| crystal | system | method | remark | EB(Ru 3d5/2) (EF = 0, calibrated to one experimental line) [eV] | Ru 3d5/2 binding energy shift relative to the substrate peak [eV] |
|---|---|---|---|---|---|
| (2×2)-O_hcp/Ru(0001) at θ_O = 0.25 | surface Ru atom (bonded to 9 Ru, and to O and C of the adsorbate; 1.2 Å below the adsorbate-free surface's top heavy atom; one of 3 alike) beside intact adsorbed W(CO)6, coverage 0.99 per nm² | PBEsol ΔSCF on r²SCAN+rVV10 geometries | its lab check passed, but had no case like this; at best metastable, as a reacted form is lower | 279.88 | -0.12 |